DFT results

When boron replacing silicon at the Shockley partial of 90° character in silicon (space group Fd-3m, #227) (Burgers vector 1/6⟨112⟩, line along ⟨110⟩, glide plane (111), core structure: glide set, with the single-period reconstruction, one defect per 15.4 Å of line) is calculated with HSE06 on r2SCAN geometries (remark: the same calculation in r2SCAN missed its lab check), the dislocation binding energy of the defect with charge -1, positive if attractive is 0.44 eV.